DFT results

When Ca3 Cd1 O4 in P4/mmm is calculated with PBEsol, the computed energy gap is 1.83 eV. We ran PBEsol on the (111) surface of AcH2 in Fm-3m (6.7 Å film) and found that its computed energy gap is 0.00 eV.